DFT results

1. K3SeO4F [I4/mcm, No. 140], Br-for-F substitution, 1 out of 4: DFT (LDA) (remark: doubtful: it includes the strain energy of another functional's geometry) substitution energy 2.40 eV
2. InGa2P3 [Pmn21], Ge substituting for P (next to 1 Ga and 3 In), 1 in 12: DFT (r2SCAN) substitution energy 1.65 eV
3. WAlO4 [C2/m], Zr substituting for Al, 1 in 6: hybrid DFT (HSE06) (remark: doubtful: it includes the strain energy of another functional's geometry) substitution energy 0.48 eV
4. L12 TiAl3, vanadium-for-Ti substitution, 1 out of 8: WC (remark: doubtful: it includes the strain energy of another functional's geometry) substitution energy 1.02 eV
5. magnesium molybdenum sulfide (MgMo3S4) [P-1, No. 2], Ca-for-Mg substitution, 1 out of 4: DFT (LDA) (remark: doubtful: it includes the strain energy of another functional's geometry) substitution energy -1.47 eV
6. Mg2SiO4 [Fd-3m, No. 227], Be-for-Si substitution, 1 out of 4: r2SCAN+rVV10 substitution energy 7.19 eV
7. iridium germanide (IrGe4) [P3_121, No. 152], Lu-for-Ir substitution, 1 out of 6: TM (remark: doubtful: it includes the strain energy of another functional's geometry) substitution energy 2.00 eV
8. D019 Ti3In [P63/mmc], W substituting for Ti, 1 in 18: optB88-vdW (remark: doubtful: it includes the strain energy of another functional's geometry) substitution energy 0.56 eV